PBE0@PBE run on GeO₂ (C2/c), ε_biax = +1.6% in the (001) plane, all other strains zero finished: computed band gap = 5.93 eV; vs measured: unstrained GeO2 (rutile, P42/mnm): band gap = 4.68 eV
HSE06 run on MnNiCl₄, sheet finished: computed band gap = 3.55 eV
HSE03 run on BaSr₂Sn₃O₆ (C2) finished: computed band gap = 0.54 eV
SCAN run on HgCdSeTe (R3m) finished: computed band gap = 0.00 eV
PBEsol0 run on Sr₂ZrTiO₆ (Fm3̄m) finished: computed band gap = 4.70 eV
HSE06@PBE run on Cs₂AgInCl₆ double perovskite (Fm3̄m) finished: computed band gap = 2.26 eV
PBE+D3(BJ) run on NbW₂MoS₈ (Pmm2), ε_biax = +3% in the (010) plane, all other strains zero finished: computed band gap = 0.00 eV
GGA-PBE run on K₂AuAs (Cmcm) finished: computed band gap = 0.99 eV